First-principles data

1. amorphous HfO2 layer between (001)-oriented TiN electrodes with an additional 5.2 oxygen atoms per square nanometre, Ti atom (bonded to 1 O at 1.83 Å and 5 N at 2.09 to 2.26 Å; in the electrode's outer plane) in a stack: r²SCAN ΔSCF (remark: atoms' shifts narrowly missed their lab check; one small model of the interface; the stack has a lower, rebuilt form) Ti 2p3/2 core-electron binding energy (CEBE) from the Fermi level, with one-line calibration to experiment 455.98 eV, ΔEB(Ti 2p) relative to the mean line inside the electrode 0.92 eV
2. a 2-atom Au cluster on Co(0001), lowest flat-lying form: RPBE shortest Au-Au distance in the cluster 2.95 Å, minimum distance to surface Co atoms 2.61 Å, cluster net charge from Bader analysis -0.61 e, net spin magnetization of the cluster by Hirshfeld partitioning 0.2 Bohr magnetons, adhesion energy relative to the free cluster frozen in its supported geometry (positive = bound) 3.56 eV
3. Sn-doped monoclinic ZrO2 (P21/c) with 3.12% of cation sites doped and uncompensated O vacancies on 3.12% of O sites, stress-free, one quasi-random Zr31SnO62 cell: r²SCAN+rVV10 density 5.821 g/cm^3, effective IR-active phonon frequency 349 cm-1
4. gas-phase reaction Al(C2H5)2Br → Al(C2H5)Br + C2H5: a collision-limit estimate on ωB97M(2)//PBE0-D3(BJ) with Lindemann falloff (remark: not checked against measurements) log10 of an upper bound on the rate constant in s⁻¹ at 300 °C, in 100 Pa of N2 -9.3
5. dissociative attachment process e + Ga(GeH3)Cl2 → Cl + Ga(GeH3)Cl⁻ in the gas phase: r²SCAN-D4//ωB97X-D3(BJ) (remark: not checked against measurements) thermochemical threshold Eth(0 K) 1.99 eV
6. sp²-bonded amorphous BN, one Xe atom: PBE0-D3(BJ) on r²SCAN+rVV10 geometries (remark: not checked against measurements; the glass is a bond-switching model) solution energy at the most stable site (relative to the free gas, negative if bound, median of 5 cells) -0.14 eV
7. the reaction CH3C(C)CH* → CH3CC* + CH* on Al/Ni-terminated NiAl(110): harmonic transition-state theory on optB88-vdW//rev-vdW-DF2 (remark: the same calculation in rev-vdW-DF2 missed its lab check on barriers) log₁₀ of the forward rate constant kf (s⁻¹) at 200 °C 1.4, log₁₀ of the forward rate constant kf (s⁻¹) at 300 °C 3.5, log₁₀ of the forward rate constant kf (s⁻¹) at 400 °C 5.0, lg(k_rev/s⁻¹) at 300 °C, site-normalised, unit coverages 3.7
8. a-InGaZnO (In:Ga:Zn = 1:2:1), In atom (bonded to 5 O; 3.91 Å from the defect) at an O vacancy (charge 0; the missing O was bonded to 3 Ga; nearest metals Ga at 1.6 Å, Ga at 1.8 Å, Ga at 2.4 Å, Zn at 2.7 Å and Ga at 3.5 Å): LAK on r²SCAN geometries (remark: such values missed their lab check, which had only other elements; a learned potential made the glass) ¹¹⁵In quadrupolar coupling constant C_Q 117 MHz